At the r2SCAN meta-GGA level, GaLuK2O4 [P2/m, monoclinic] shows an average nearest-neighbor distance at the 6-coordinate Ga site of 2.098 Å.
According to HSE06 hybrid DFT, Ga2Sc3YN6 [P2/m, monoclinic] has an average nearest-neighbor distance at the 6-coordinate Ga site of 2.236 Å.
According to r2SCAN meta-GGA, Na3GaP2O8 [C2/m] has an average nearest-neighbor distance at the 6-coordinate Ga site of 1.986 Å.
At the HSE06 hybrid DFT level, Hf2Ga2O7 [C2/m, monoclinic] shows an average nearest-neighbor distance at the 6-coordinate Ga site of 2.183 Å.
According to r²SCAN+D3(BJ), GaH3 [Immm] (on the lattice of AlH3) (remark: doubtful) has an average nearest-neighbor distance at the 6-coordinate Ga site of 1.740 Å.